Within r2SCAN+SOC, MoPt [Pmma] (remark: not checked against measurements) is found to have a (ρ₀λ)_a, constant mean free path of 8.93 ×10⁻¹⁶ Ω m², a resistivity–mean free path product for transport along b, constant-λ approximation of 7.66 ×10⁻¹⁶ Ω m², a resistivity–mean free path product for transport along c, constant-λ approximation of 20.0 ×10⁻¹⁶ Ω m² and a direction-averaged ρ₀λ product (constant mean free path approximation) of 10.3 ×10⁻¹⁶ Ω m².

Within rev-vdW-DF2, a single Ir atom adsorbed on Ir(211) with 5.5 preadsorbed H atoms per nm² (1.09 nm² cell) (remark: this method missed its lab check on clean surfaces) is found to have a ΔE_f (reference: Ir(s)) of 1.04 eV and an adsorption energy penalty vs. the clean surface (positive = weaker binding) of 0.51 eV.